lone zirconium adatom on suspended monolayer graphene with a subnanometre one-ring pore (six C atoms removed) whose 6 edge atoms are each capped by one fluorine atom, at its adsorption site / r2SCAN+rVV10 (remark: the spin state depends on the k-mesh) / Hirshfeld moment of Zr: 1.28 μB / net spin moment: 2 μB